Computed values

Formula & Symmetry & Case & Method & Remark & Result \\
\hline
Cu2SiO4 & I-42m & - & r2SCAN+U & - & volume per atom 12 A^3/atom \\
Ti2MoN4 & Cm & - & r2SCAN & - & formation energy -1.3 eV per atom \\
BeB2O4 & I-42d & - & r2SCAN & - & bulk modulus B 291 GPa \\
Ti3Fe4Ge6 & P21/m & - & PBEsol & - & volume per atom 14 A^3/atom \\
YCuZrS4 & Imma & - & r2SCAN & - & mean Li half-cell voltage on discharge to 0.05 V 0.97 V; Li storage capacity down to 0.05 V 504 mAh/g; relative volume change upon reaction with lithium down to 0.05 V 53 % \\
Ru2VO5 & Cmcm & - & r2SCAN+U & - & volume per atom 12 A^3/atom \\
VO (vanadium(II) oxide) & P63/mmc & transition: Néel & HSE06 fit to orders & - & Curie-Weiss temperature from HSE06 energy mapping -2840 K \\
Mn3Co & Immm & - & r2SCAN & the magnetic order is undecided & total magnetic moment per atom 0.0 μB per atom \\
ScGaHfO5 & P-1 & - & r2SCAN & - & calculated electronic band gap 4.2 eV \\
CuSc2O3(TeO3) & Pca21 & - & r2SCAN+rVV10 & - & ρ 5.10 g/cm³; energy relative to competing phases 86 meV per atom; cohesive energy 5.62 eV per atom \\
TcAs4 & P-1 & (001) slab & r2SCAN & - & WF 5.1 eV \\
Ni5Si & Cmmm & - & r2SCAN & - & calculated electronic band gap 0.0 eV \\
TiCrB2 & Pmc21 & - & r2SCAN & - & ρ 5.44 g/cm³; energy relative to competing phases 124 meV per atom; cohesive energy 5.85 eV per atom; electronic DOS g(EF) 0.20 per eV per atom \\
GaBAs2 & I-42d & - & r2SCANh & - & calculated electronic band gap 1.6 eV \\
Li4O(O2) & Pnma & - & r2SCAN & - & calculated smallest valence-to-conduction band separation at the same k-point 3.15 eV \\
BaSr5As3 & P1 & - & r2SCAN & - & total magnetic moment per atom 0.0 μB per atom \\
Sr2VO4 & I4/mmm & - & r2SCAN+U & - & largest site-resolved magnetic moment 0.77 μB; μ0M 0.00 T; magnetic energy difference ΔE = E_other − EFM (lowest-energy other order) -9 meV per magnetic atom \\
Hf2Te5 & Pmma & - & r2SCAN+rVV10 & - & calculated smallest valence-to-conduction band separation at the same k-point 0.18 eV \\
KCN (potassium cyanide) & P4/mmm & - & an optimally tuned hybrid & - & calculated electronic band gap 5.2 eV \\
Mg2MoO4 & P4122 & - & r2SCAN+U & - & ρ 4.39 g/cm³ \\
Co2GaF7 & C2221 & - & r2SCAN+U & - & ρ 4.65 g/cm³; energy relative to competing phases 21 meV per atom \\
RuV2O5 & C2/c & - & HSE06 & - & largest site-resolved magnetic moment 1.44 μB; μ0M 0.28 T; magnetic energy difference ΔE = E_other − EFM (lowest-energy other order) -19 meV per magnetic atom \\
CuNiFeKrS4 & C2/m & - & r2SCAN+rVV10 & - & volume per atom 20 A^3/atom \\
LaY2P3 & P21/m & - & r2SCAN+rVV10 & - & ρ 4.66 g/cm³; energy relative to competing phases 18 meV per atom; cohesive energy 5.77 eV per atom; electronic DOS g(EF) 0.06 per eV per atom \\